Task: estimate the HISS result for amorphous indium aluminum oxide (In:Al = 2:1 in atomic ratio) with interstitial hydrogen (remark: a learned potential made the glass; not checked against measurements; some of its traps are shallow in r2SCAN, and may ionise in a larger cell).
Answer: std. dev. across sites of the relative energy of OH with two neighboring trapped electrons vs. the hydride (charge -1) 0.59 eV

Q: What does DD-PBE0 give for amorphous indium tin oxide (In:Sn = 9:1 in atomic ratio) with interstitial hydrogen (remark: a learned potential made the glass; not checked against measurements; some of its traps are shallow in r2SCAN, and may ionise in a larger cell)?
A: The std. dev. across sites of the relative energy of OH with two neighboring trapped electrons vs. the hydride (charge -1) is 0.69 eV.

Q: What does DFT-r2SCAN give for a-In-Ga-Mg-O (In:Ga:Mg = 1:1:1) containing an H_i defect (remark: a learned potential made the glass; not checked against measurements; some of its traps are shallow in r2SCAN, and may ionise in a larger cell)?
A: The std. dev. across sites of the relative energy of OH with two neighboring trapped electrons vs. the hydride (charge -1) is 0.38 eV.

Task: estimate the DD-PBE0 result for a-In-Mg-Zn-O (In:Mg:Zn = 3:1:2) containing an H_i defect (remark: a learned potential made the glass; not checked against measurements; some of its traps are shallow in r2SCAN, and may ionise in a larger cell).
Answer: std. dev. across sites of the relative energy of OH with two neighboring trapped electrons vs. the hydride (charge -1) 0.43 eV